1. tetragonal BaCuBiP (space group #129): r2SCAN+rVV10 atomic volume 26.2 Å³ per atom
2. monoclinic MnInIBr4 (space group #12): r2SCAN+U+rVV10 atomic volume 36.1 Å³ per atom